{"compound": "type-A NiSi2/Si interface with Pt first and a doping concentration of 3 × 10²⁰ cm⁻³", "method": "PBE", "work of separation [J/m²]": 1.86, "Fermi level's depth in the slab's own bands [eV]": 0.00, "log10 of the p-type contact resistivity [Ω cm²]": -8.99}